{"formula": "the gas-phase reaction HfCp2Me2 → HfCpMe2 + Cp", "xc": "PBE0-D3(BJ)", "shortest Hf-C bond to the ligand that leaves, measured in the reactant before dissociation [Å]": 2.488, "longest Hf-C(leaving ligand) distance in the reactant geometry [Å]": 2.531, "total bond order to the leaving ligand (Wiberg-Mayer analysis)": 1.21, "net Bader charge on the leaving group in the reactant [e]": -0.52, "unrelaxed electronic dissociation energy [kJ mol⁻¹]": 501}